Calculated properties

Q: What does r2SCAN give for Ta$_2$AuAgS$_6$ (C2/m)?
A: The formation energy from the elements is -0.77 eV/atom.

Q: What does r2SCAN give for Sr3CaPd4Ag4 (Pmm2)?
A: The speed of sound (shear waves, polycrystal) is 1.917 km/s and the Θ$_D$ (elastic) is 230.7 K.

Q: What does HSE06 give for Al$_2$Ga$_2$NP$_3$ (P3m1)?
A: The calculated bandgap is 0.89 eV.

Q: What does PBEsol give for the (100) CuHfGe$_2$ surface (P4/nmm) (7.5 Å film)?
A: The density of states within about 0.2 eV of the Fermi energy is 0.648 states/eV per atom.